[HSE06] monoclinic zirconium oxide (space group P2₁/c, monoclinic), oxygen-site fluorine (F_O), charge 0, spin 1/2, on the O site with 3 Zr at a mean 2.09 Å, about C1 symmetry, nucleus: Zr with 7 O at 2.06 to 2.25 Å, 3.41 Å from the atom with the most spin: spin-up minus spin-down electron count in the atom's Voronoi cell = 0.032 electrons, atomic s spin population ρs (PAW sphere) = 0.004 electrons, d-orbital spin population in the atom's PAW sphere = 0.025 electrons
[ωB97M-V//ωB97X-D3(BJ)] gas-phase dissociative electron attachment e⁻ + LaH(vinyl)2 → La(vinyl)2 + H⁻ (remark: not checked against measurements): 0 K thermochemical limit for the reaction = 2.31 eV
[CCSD(T)//ωB97X-D3(BJ)] dissociation of an isolated VOF₃ molecule into VOF₂ and F⁻ upon capture of a free electron (remark: not checked against measurements; some of this molecule's thresholds have a large triples correction): 0 K thermochemical limit for the reaction = 1.75 eV
[r2SCAN+rVV10] MgCp2 adsorbed on Si(111), with one CH3 on each top Si atom, coverage 0.87 per nm², intact: E_def,surf = 0.00 eV, adsorbate preparation energy = 0.00 eV, interaction energy (E_int) of the distorted fragments, adsorbate and surface = -0.37 eV, E_ads,nl (nonlocal dispersion part of the adsorption energy) = -0.30 eV
[r2SCAN+rVV10] clean W(110), C atom (in C3H9Si; bonded to 3 H and Si, and to W of the surface; one of 2 alike) of reacted SiMe3Cl (split into C3H9Si (on W) and Cl (on W)), coverage 0.88 per nm² (remark: other products may be lower): length of the shortest carbon–hydrogen bond = 1.09 Å, longest C–H bond = 1.13 Å, r(C-Si) = 1.91 Å, adsorbate–surface C–W bond length = 2.63 Å, height z (z = 0 at the top heavy atom of the adsorbate-free surface) = 2.7 Å
[r²SCAN] amorphous indium gallium zinc oxide with an atomic ratio of In:Ga:Zn = 1:3:6, Ga atom (bonded to 4 O; 3.96 Å from the defect) at an O vacancy holding one H (charge -1; as H on metal; the missing O was bonded to 1 In, 1 Ga and 1 Zn; nearest metals Ga at 2.1 Å, Zn at 2.3 Å, Zn at 3.1 Å, In at 3.4 Å and Zn at 3.5 Å) (remark: not checked against measurements; a learned potential made the glass; it may ionize in a larger cell; metals trap two of the electrons, and in HSE06 such forms are almost never as stable as charge +1; without the cell's charged background, about 0.2 eV higher per unit of positive charge; with the core hole its sign may differ): ΔEB(Ga 1s, initial state) with respect to the pristine-film Ga average = 0.49 eV, initial-state chemical shift of the Ga 1s XPS binding energy from the same atom's defect-free value = -0.02 eV
[PBEsol ΔSCF on r2SCAN+rVV10 geometries] bare GaN (101̄0) substrate, Si atom (in C4H12NSi; bonded to 2 C and N, and to N of the surface) of reacted SiMe3(NMe2) (split into C4H12NSi (on Ga and N) and CH3 (on Ga)), coverage 1.01 per nm² (remark: its lab check passed, but had no case like this; other products may be lower): silicon 2p3/2 ionisation energy referred to the adsorbate-free surface's vacuum level after calibration against a single measured line = 106.37 eV
[DD-PBE0 on HSE06 geometries] alpha-quartz SiO2 (space group P3221), Fe on Si's site, charge -1, spin 5/2, about C2 symmetry, nucleus: Si with 4 O at 1.58 to 1.63 Å, 3.14 Å from the atom with the most spin, mean of 2 alike (remark: the isotropic part lacks core polarization): isotropic ²⁹Si hyperfine parameter A_iso = -4.42 MHz, anisotropic ²⁹Si hyperfine constant b (A∥ = a + 2b) = -0.69 MHz
[optB88-vdW//rev-vdW-DF2] the reaction CH3CCHCCH2* → CH3CCHCCH* + H* on Co/Si-terminated CoSi(100) (remark: the same calculation in rev-vdW-DF2 missed its lab check): activation energy (Ea) relative to the adsorbed reactant state = 0.34 eV
[LC-ωPBE-D3(BJ)/SMD//B3LYP-D4 with no outer waters and a literature proton hydration energy] H⁺ release by C₉H₈NO⁺ in water to form its conjugate base C₉H₇NO, ligand, in any protonation state: 8-hydroxyquinolinate (remark: the same calculation in ωB97M-V/SMD missed its lab check; the method's mean absolute error on like measurements is 3.8 log units): pK_a at 25 °C = 4.7
[r2SCAN+rVV10] free-standing α-PbO₂-type (Pbcn) TiO₂(110) slab with 6 cation layers, indexed on a 4.5 × 5.5 × 4.9 Å cell, bare (remark: not checked against measurements): cation interlayer distance d_1,2, counted from the surface and averaged over the two sides of the slab = 3.474 Å, cation interlayer distance d_2,3, counted from the surface and averaged over the two sides of the slab = 3.473 Å, cation interlayer distance d_3,4, counted from the surface and averaged over the two sides of the slab = 3.481 Å
[PBEsol on HSE06 geometries] HfO₂/In-terminated InP(001), mean line of the regular P atoms inside the InP in a stack (remark: one small model of the interface): std. dev. over atoms of the initial-state P 2p BE shift = 0.04 eV
[scalar-relativistic r2SCAN] isolated system of one neutral molybdenum atom and one neutral iridium atom, lowest electronic state found, the interaction energy over the bare nuclei's repulsion (remark: not checked against measurements; lacks spin-orbit coupling, which matters here): screening function at r = 1.1 Å = 0.00334, screening function at r = 1.2 Å = 0.00218, screening function at r = 1.3 Å = 0.00138, screening function at r = 1.4 Å = 0.000830, screening function at r = 1.5 Å = 0.000460, screening function at r = 1.6 Å = 0.000213
[r2SCAN+rVV10//rev-vdW-DF2] the reaction Rh(acac)3* → Rh(acac)2* + acac* on Rh(111), acac: acetylacetonate (remark: the same calculation in rev-vdW-DF2 missed its lab check; the energy of spin polarization is rev-vdW-DF2's; only an estimate, as no saddle converged; the slab's lower magnetic state isn't used): activation energy (Ea) relative to the adsorbed reactant state = 0.94 eV, ETS relative to the gas-phase reactant = -2.33 eV
[DD-r2SCAN] β-trisilicon tetranitride (space group P6₃/m, hexagonal), silver interstitial (Agᵢ), net spin 1 μB at charge 0 and 0 μB at charge -1 (remark: such values missed their lab check): vertical luminescence energy for conduction-band electron capture, initial defect charge 0 = 0.69 eV, vertical photoionisation energy for electron release from charge state -1 = 2.66 eV, vertical emission energy for radiative hole capture at charge state -1 = 4.29 eV, Franck-Condon photoionization energy for hole release from charge 0 = 6.26 eV
[PBE0-D3(BJ)//ωB97X-D3(BJ)] the gas-phase dissociation BMe3(PH3) → BMe3 + PH3 (remark: not checked against measurements): BDE at 0 K = 0.16 eV
[CCSD(T)//ωB97X-D3(BJ)] gaseous SbH2(OiPr), name: dihydrido(isopropoxo)antimony (remark: not checked against measurements): vertical ionisation energy (VIE) = 9.86 eV, adiabatic electron affinity = 0.09 eV, first VDE of the corresponding monoanion = 1.49 eV
[ωB97M-V/SMD//B3LYP-D4] breaking of the Ge-O bond in a cluster model of GeO₂, Ge(OH)₃-OGe(OH)₃, on reaction with HBr in the aqueous phase, 3 further explicit waters, etchant at 1 mol/L, its parts already together, associative path (remark: this method missed its lab check): Gibbs free energy of association of the separated reactants into the reactant complex at 25 °C = 1.8 kJ/mol, G(TS1) − G(separated reactants) for Ge–Br formation at 25 °C = 30.9 kJ/mol, free-energy difference at 25 °C (first intermediate, an adduct, minus separated reactants) = 23.1 kJ/mol, Gibbs free energy of the second intermediate (adduct) relative to the separated reactants at 25 °C = 19.6 kJ/mol, ΔG‡ for Ge-O bond cleavage via TS3 measured from the separated reactants at 25 °C = 35.6 kJ/mol, product-complex free energy at 25 °C, referenced to the free reactants = 19.4 kJ/mol
[RPBE] O solute at the (112̄1)[11̄00] symmetrical tilt grain boundary in hcp Ru, one solute atom per 0.84 nm² (remark: only its sign in r2SCAN was checked against measurements): Rice-Wang strengthening energy per solute atom (positive = strengthening, negative = embrittling), solute in its most stable site on either fracture surface = -3.84 eV
[ωB97X-D3(BJ)] gaseous IrO2Cl⁺, doublet, cation of: chlorodioxoiridium: distance from the iridium centre to a ligand oxygen atom = 1.651 Å, Ir–Cl distance = 2.128 Å, chlorine–iridium–oxygen angle = 116 deg, θ_O-Ir-O = 128 deg
[r²SCAN] non-crystalline InGaZnO₄ formed by cooling at 3 kelvin per picosecond, O atom (bonded to 1 Ga and 3 Zn; 3.76 Å from the defect) at interstitial H (charge -1; as a hydroxyl; nearest metals In at 2.5 Å, In at 2.5 Å, In at 2.7 Å, Zn at 2.8 Å and Zn at 2.8 Å) (remark: not checked against measurements; a learned potential made the glass; it may ionize in a larger cell; metals trap two of the electrons, and in HSE06 such forms are almost never as stable as charge +1; includes a lasting rearrangement of the glass; without the cell's charged background, about 0.2 eV higher per unit of positive charge; with the core hole its sign may differ): ΔEB(O 1s, initial state) with respect to the pristine-film O average = 0.11 eV, initial-state chemical shift of the O 1s XPS binding energy from the same atom's defect-free value = 0.39 eV
[r2SCAN+rVV10] polar orthorhombic (Pca21) Hf0.5Zr0.5O2 with Gd on 12.5% of the cation sites, Ti on 6.25% of the cation sites and compensating vacancies on 3.12% of the O sites, stress-free, one quasi-random Hf13Zr13Gd4Ti2O62 cell (remark: the polar phase is strongly distorted): average Z*_Born(Gd) = 4.08 e, average Z*_Born(Hf) = 5.23 e, average Z*_Born(Zr) = 5.28 e, average Z*_Born(Ti) = 4.87 e, average Z*_Born(O) = -2.63 e
[LC-ωPBE-D3(BJ)/SMD//B3LYP-D4 with no outer waters] aqueous-phase conversion of [MoOF₃(OH)(H₂O)]⁻ to [MoOF₄(H₂O)]⁻ by HF with release of H₂O (remark: not checked against measurements, and ωB97M-V/SMD's mean absolute error on binding constants is 8.1 log units): log Keq at 25 °C = 7.2
[transition-state theory on RPBE//r2SCAN+rVV10] otherwise hydrogen-terminated Si(001) 2x1 surface, reaction SiCl4(g) → SiCl3* + Cl* (dissociative adsorption; SiCl3 goes to the Ge atom and Cl to the Si atom) at the two atoms of one dimer (bare Si and bare Ge), 2.36 nm² cell (remark: r2SCAN+rVV10 missed its lab check on barriers): log10(rate/s⁻¹) per free site from the gas at 1 Torr, 400 °C = -4.6, log10(rate/s⁻¹) per free site from the gas at 1 Torr, 600 °C = -3.1, log10(rate/s⁻¹) per free site from the gas at 1 Torr, 800 °C = -2.2, log10(rate/s⁻¹) per free site from the gas at 1 Torr, 1000 °C = -1.5
[PBE0-D4//rev-vdW-DF2] gaseous SnC3ClH7O in the saturated vapor over solid Sn2(OiPr)2Cl2, molecular crystal, space group P21/c, 2 formula units per primitive cell (remark: the same calculation in rev-vdW-DF2 missed its lab check on differences between like compounds; melting and decomposition are ignored; this method overstates metal-organics' vapor pressures, on average over tenfold; the molecule's bonding changes as it leaves the crystal): mole fraction at T(P_vap = 1 Torr) = 6.2e-05
[rev-vdW-DF2] adsorbed Zn atom on Zn-precovered Ir(111), precoverage 15.5 × 10¹⁴ cm⁻², 1.03 nm² cell (remark: this method missed its lab check on clean surfaces): adsorption energy (negative values indicate binding) = -0.41 eV, change in E_ads with respect to the pristine surface (positive = less strongly bound) = 1.33 eV
[transition-state theory on HSE06-D3(BJ)//r2SCAN+rVV10] Cu₂O(100) with bridging OH at an areal density of 5.6/nm², standing in for copper's native oxide, reaction Si(nPr)(OMe)3 → Si(nPr)(OMe)2* + OMe* (Si(nPr)(OMe)3 = trimethoxy(propyl)silane), 1.43 nm² cell, gas at 10 Pa (remark: r2SCAN+rVV10 missed its lab check on sticking probabilities; a lower path may exist; with estimated vibrations): log10 of the forward rate constant from the adsorbed state (s⁻¹) at 250 °C = -1.6
[r²SCAN] the (22-43) twin boundary in WC-type MoP: shortest Mo–Mo interatomic distance = 2.73 Å, minimum Mo-P internuclear distance = 2.36 Å, shortest P–P interatomic distance = 2.42 Å
[PBEsol] bcc molybdenum, substitutional scandium dopant (Sc_Mo) (remark: this method missed its lab check): isotropic elastic dipole (positive for lattice expansion) = 4.5 eV
[HSE06 (relaxed in HSE06)] interstitial H in amorphous In-Zn oxide (In:Zn = 5:1), 174-atom sample no. 1 (remark: a learned potential made the glass; not checked against measurements; the RPA puts such levels lower in energy): energy below the CB edge at which the formation energies of the most stable +1 site and the most stable -1 site cross (hydride only for charge -1) = -1.18 eV, energy of the conduction band minimum relative to the (+1/-1) transition level, between each charge state's most favourable site = -0.78 eV
[ωB97X-D3(BJ)] gas-phase reaction MoOCl4 + SiF(OH)(OSiH3)2 → Mo(OSiF(OSiH3)2)(OH)Cl4, second reactant: a molecular model of a silanol beside a fluoride; surface modeled: silica: Hirshfeld charge at the Mo center of the product = 0.86 e
[PBE0-D3(BJ)//ωB97X-D3(BJ)] gas-phase dissociation Ru(CO)4(SMe2) → Ru(CO)3(SMe2) + CO (remark: not checked against measurements): BDE at 0 K = 1.31 eV